Computed values

1. orthorhombic La₆In₅Bi (space group Immm): r2SCAN meta-GGA EFG tensor eigenvalue Vzz for Bi -25.2 ×10²¹ V/m², (Vxx − Vyy)/Vzz at the Bi site 0.16, Bi quadrupolar coupling constant CQ (absolute value) 257 MHz, max. NQR freq. (Bi) 42.8 MHz
2. cubic Cs₂AgCrI₆ (space group Fm3̄m): r2SCAN+U+rVV10 EFG tensor eigenvalue Vzz for Cs -0.079 ×10²¹ V/m², (Vxx − Vyy)/Vzz at the Cs site 0.00, Cs quadrupolar coupling constant CQ (absolute value) 0.0066 MHz, max. NQR freq. (Cs) 0.0014 MHz, EFG tensor eigenvalue Vzz for Ag -0.072 ×10²¹ V/m², (Vxx − Vyy)/Vzz at the Ag site 0.00
3. monoclinic Ba₃In₂Sn₄ (space group C2/m): r2SCAN meta-GGA EFG tensor eigenvalue Vzz for In 7.24 ×10²¹ V/m², (Vxx − Vyy)/Vzz at the In site 0.72, In quadrupolar coupling constant CQ (absolute value) 135 MHz, max. NQR freq. (In) 21.5 MHz
4. CdPSe2S (space group C2/m): r2SCAN+rVV10 EFG tensor eigenvalue Vzz for Cd -2.30 ×10²¹ V/m², (Vxx − Vyy)/Vzz at the Cd site 0.05, EFG tensor eigenvalue Vzz for P -0.34 ×10²¹ V/m², (Vxx − Vyy)/Vzz at the P site 0.44, EFG tensor eigenvalue Vzz for Se 43.2 ×10²¹ V/m², (Vxx − Vyy)/Vzz at the Se site 0.17
5. SrZr4(AsO4)6 (space group R-3): r2SCAN meta-GGA EFG tensor eigenvalue Vzz for Sr -12.0 ×10²¹ V/m², (Vxx − Vyy)/Vzz at the Sr site 0.00, Sr quadrupolar coupling constant CQ (absolute value) 88.8 MHz, max. NQR freq. (Sr) 14.8 MHz, EFG tensor eigenvalue Vzz for As -2.01 ×10²¹ V/m², (Vxx − Vyy)/Vzz at the As site 0.70
6. triclinic C₂₂H₃₀FeO₄ (space group P1̄): r2SCAN+rVV10 EFG tensor eigenvalue Vzz for Fe 12.3 ×10²¹ V/m², (Vxx − Vyy)/Vzz at the Fe site 0.02
7. tetragonal YPd₂Ge₂ (space group P4/nmm): r2SCAN meta-GGA EFG tensor eigenvalue Vzz for Y 2.40 ×10²¹ V/m², (Vxx − Vyy)/Vzz at the Y site 0.00
8. LiPbPuBr6 (space group P-31c): r2SCAN+U EFG tensor eigenvalue Vzz for Br 14.0 ×10²¹ V/m², (Vxx − Vyy)/Vzz at the Br site 0.84, Br quadrupolar coupling constant CQ (absolute value) 105 MHz, max. NQR freq. (Br) 58.2 MHz
9. monoclinic Rh₂Pd₃Pt₂ (space group C2/m): r2SCAN meta-GGA EFG tensor eigenvalue Vzz for Rh -0.93 ×10²¹ V/m², (Vxx − Vyy)/Vzz at the Rh site 0.06
10. orthorhombic Ba₄PdIn₃ (space group Pmm2): r2SCAN meta-GGA EFG tensor eigenvalue Vzz for Pd -7.67 ×10²¹ V/m², (Vxx − Vyy)/Vzz at the Pd site 0.16, Pd quadrupolar coupling constant CQ (absolute value) 122 MHz, max. NQR freq. (Pd) 36.5 MHz
11. ThWO4(TeO3) (space group P21/c): r2SCAN meta-GGA EFG tensor eigenvalue Vzz for Te -52.3 ×10²¹ V/m², (Vxx − Vyy)/Vzz at the Te site 0.21
12. trigonal Cs₂CeScSe₄ (space group P3̄m1): r2SCAN+rVV10 EFG tensor eigenvalue Vzz for Cs -15.5 ×10²¹ V/m², (Vxx − Vyy)/Vzz at the Cs site 0.00, Cs quadrupolar coupling constant CQ (absolute value) 1.28 MHz, max. NQR freq. (Cs) 0.275 MHz, EFG tensor eigenvalue Vzz for Sc 1.22 ×10²¹ V/m², (Vxx − Vyy)/Vzz at the Sc site 0.00
13. trigonal MgInIO₆ (space group P3̄1c): r2SCAN meta-GGA EFG tensor eigenvalue Vzz for O 14.0 ×10²¹ V/m², (Vxx − Vyy)/Vzz at the O site 0.69, O quadrupolar coupling constant CQ (absolute value) 8.67 MHz, max. NQR freq. (O) 2.42 MHz
14. tetragonal Li₂MnTiO₄ (space group I4̄m2): r2SCAN+U EFG tensor eigenvalue Vzz for Mn 6.07 ×10²¹ V/m², (Vxx − Vyy)/Vzz at the Mn site 0.00, Mn quadrupolar coupling constant CQ (absolute value) 48.5 MHz, max. NQR freq. (Mn) 14.5 MHz, EFG tensor eigenvalue Vzz for Ti -6.81 ×10²¹ V/m², (Vxx − Vyy)/Vzz at the Ti site 0.00
15. monoclinic Sr₂Ir₂In₃ (space group C2/m): r2SCAN meta-GGA EFG tensor eigenvalue Vzz for Sr -7.98 ×10²¹ V/m², (Vxx − Vyy)/Vzz at the Sr site 0.31, Sr quadrupolar coupling constant CQ (absolute value) 58.9 MHz, max. NQR freq. (Sr) 9.74 MHz
16. monoclinic gallium niobate (space group C2/m): r2SCAN meta-GGA EFG tensor eigenvalue Vzz for Ga 1.98 ×10²¹ V/m², (Vxx − Vyy)/Vzz at the Ga site 0.03, Ga quadrupolar coupling constant CQ (absolute value) 8.19 MHz, max. NQR freq. (Ga) 4.10 MHz, EFG tensor eigenvalue Vzz for Nb -3.00 ×10²¹ V/m², (Vxx − Vyy)/Vzz at the Nb site 0.42
17. monoclinic Tl₂OsO₂F₄ (space group C2/m): r2SCAN meta-GGA EFG tensor eigenvalue Vzz for Tl -2.51 ×10²¹ V/m², (Vxx − Vyy)/Vzz at the Tl site 0.75, EFG tensor eigenvalue Vzz for O -7.34 ×10²¹ V/m², (Vxx − Vyy)/Vzz at the O site 0.03, O quadrupolar coupling constant CQ (absolute value) 4.54 MHz, max. NQR freq. (O) 1.36 MHz
18. Sc2RhPd5 (space group Pbam): r2SCAN meta-GGA EFG tensor eigenvalue Vzz for Sc 0.15 ×10²¹ V/m², (Vxx − Vyy)/Vzz at the Sc site 0.98, Sc quadrupolar coupling constant CQ (absolute value) 0.798 MHz, max. NQR freq. (Sc) 0.154 MHz, EFG tensor eigenvalue Vzz for Rh -3.98 ×10²¹ V/m², (Vxx − Vyy)/Vzz at the Rh site 0.27
19. CuNi5Te8 (space group F-43m): r2SCAN meta-GGA EFG tensor eigenvalue Vzz for Cu 0.00 ×10²¹ V/m²
20. Tl2CuVS4 (space group Fddd): r2SCAN+rVV10 EFG tensor eigenvalue Vzz for Tl 3.04 ×10²¹ V/m², (Vxx − Vyy)/Vzz at the Tl site 0.78, EFG tensor eigenvalue Vzz for Cu -1.49 ×10²¹ V/m², (Vxx − Vyy)/Vzz at the Cu site 0.74, Cu quadrupolar coupling constant CQ (absolute value) 7.94 MHz, max. NQR freq. (Cu) 4.32 MHz
21. triclinic NiMo₆Te₈ (space group P1): r2SCAN meta-GGA EFG tensor eigenvalue Vzz for Ni -4.80 ×10²¹ V/m², (Vxx − Vyy)/Vzz at the Ni site 0.68, Ni quadrupolar coupling constant CQ (absolute value) 18.8 MHz, max. NQR freq. (Ni) 10.1 MHz
22. hexagonal LaAg₂ (space group P6/mmm): r2SCAN meta-GGA EFG tensor eigenvalue Vzz for La 5.98 ×10²¹ V/m², (Vxx − Vyy)/Vzz at the La site 0.00, La quadrupolar coupling constant CQ (absolute value) 29.8 MHz, max. NQR freq. (La) 6.38 MHz, EFG tensor eigenvalue Vzz for Ag 10.8 ×10²¹ V/m², (Vxx − Vyy)/Vzz at the Ag site 0.00
23. rhombohedral La₆Rh₂IrN (space group R3): r2SCAN meta-GGA EFG tensor eigenvalue Vzz for N -0.18 ×10²¹ V/m², (Vxx − Vyy)/Vzz at the N site 0.00, N quadrupolar coupling constant CQ (absolute value) 0.089 MHz, max. NQR freq. (N) 0.067 MHz
24. SrMg2MoN4 (space group Pmn21): r2SCAN meta-GGA EFG tensor eigenvalue Vzz for Sr 5.37 ×10²¹ V/m², (Vxx − Vyy)/Vzz at the Sr site 0.87, Sr quadrupolar coupling constant CQ (absolute value) 39.6 MHz, max. NQR freq. (Sr) 6.18 MHz, EFG tensor eigenvalue Vzz for Mg 0.95 ×10²¹ V/m², (Vxx − Vyy)/Vzz at the Mg site 0.10